Simulation summary

PBEsol+SOC gives GdH<sub>3</sub> (P6<sub>3</sub>/mmc) (+2% biaxial strain in the (0001) plane) a net magnetization of 1.74 μB per atom.
r2SCAN+rVV10 predicts that Sc6RuSe2 (P-62m) has a calculated bandgap energy of 0.00 eV.
HISS predicts that TaCo2Ni (I-4m2) (+1.5% shear strain between [100] and [001]) (remark: doubtful) has an energy relative to the unstrained structure of 1.234 meV atom⁻¹ and a shearing stress (τ) of 2.045 GPa.
HSE06 hybrid DFT gives Nb2Pt (I4/mcm) an average DOS within approximately ±0.2 eV of the Fermi level of 0.632 states/eV per atom.
PET-OMAD-S (machine-learned potential) gives MoP2 (Cmc21) a V/N of 14.3 Å3/atom.
GFN1-xTB (tight binding) gives ordered Si<sub>0.5</sub>Sn<sub>0.5</sub> (F-43m) (+1.5% biaxial strain in the (111) plane) a V/N of 27.9 Å3/atom.
PBE0 predicts that Sn<sub>2</sub>H<sub>2</sub>Cl<sub>4</sub> (P2<sub>1</sub>/c) has a calculated bandgap energy of 5.09 eV.
HSE06 hybrid DFT predicts that Hg<sub>3</sub>Pb<sub>3</sub>S<sub>2</sub>Se<sub>4</sub> (Cm) has a calculated minimum direct band gap of 1.269 eV.
r2SCAN meta-GGA predicts that MoMnO<sub>4</sub> (P4/nbm) (remark: not the ground state) has a maximum spin magnetic moment on a single atom of 4.533 Bohr magnetons and a median optical transition energy of 5.715 eV.
r2SCAN meta-GGA gives PtK<sub>2</sub>I<sub>3</sub>Br (Amm2) a V/N of 40.1 Å3/atom.
PET-OMat-S (machine-learned potential) gives Ni<sub>2</sub>Pd<sub>2</sub>Co<sub>4</sub>Fe<sub>11</sub>Mn (I4mm) a lowest zone-centre optic mode frequency (negative when imaginary) of 69.29 cm⁻¹.
revTPSS predicts that PdNb<sub>5</sub> (P4/mmm) has an average DOS within approximately ±0.2 eV of the Fermi level of 1.081 states/eV per atom.
DFT-LDA gives RhFe<sub>4</sub>Nb (F-43m) (spins tetrahedral) a calculated bandgap energy of 0.00 eV.
MGGAC predicts that ZnCd<sub>2</sub>Mg<sub>3</sub>O<sub>6</sub> (P3m1) has a CBM effective mass of 0.36 m₀.
r2SCAN meta-GGA predicts that Ga<sub>2</sub>Mn<sub>7</sub>O<sub>6</sub> (C2/m) has a formation energy per atom of -1.43 eV per atom.
SevenNet-0 (machine-learned potential) gives Cu<sub>3</sub>POSe<sub>3</sub> (Cm) (remark: without LO-TO splitting) a highest phonon wavenumber at q = 0 (without LO–TO splitting) of 790 cm⁻¹.
PBEsol+SOC gives PtU (Cmcm) (+3.6% biaxial strain in the (001) plane) (remark: doubtful) an average DOS within approximately ±0.2 eV of the Fermi level of 2.431 states/eV per atom and a magnitude of the largest atomic orbital magnetic moment of 0.534 Bohr magnetons.
MACE-MPA-0 (machine-learned potential) gives ordered Mg<sub>0.4</sub>Cd<sub>0.4</sub>Zn<sub>0.2</sub>S (R3m) (remark: without LO-TO splitting) a highest phonon wavenumber at q = 0 (without LO–TO splitting) of 342 cm⁻¹.
r2SCAN meta-GGA predicts that ordered CdGeP<sub>0.5</sub>As<sub>0.5</sub>Bi (P1) has a V/N of 28.8 Å3/atom.
r2SCAN+D3(BJ) predicts that V<sub>3</sub>S<sub>5</sub>Se (P3m1) has a net magnetization of 0.32 μB per atom.
r2SCAN meta-GGA predicts that Pd<sub>6</sub>Si (P4/mmm) (at 2 GPa) has a V/N of 14.9 Å3/atom.
HSE06+D3 gives Kr (Fm-3m) (at 4 GPa) a calculated minimum direct band gap of 9.022 eV and a median optical transition energy of 14.25 eV. In experiments on Kr (solid, Fm-3m) at ambient pressure, the band gap is 11.6 eV (single crystal).
PET-OMAD-S (machine-learned potential) predicts that MgGa2O4 (Pnma) (+2.25% shear strain between [100] and [010]) has an energy relative to the unstrained structure of 0.827 meV atom⁻¹ and a shearing stress (τ) of 1.231 GPa.
N12 predicts that Ga<sub>5</sub>InP<sub>2</sub>Sb<sub>4</sub> (P3m1) has a formation energy per atom of -0.11 eV per atom.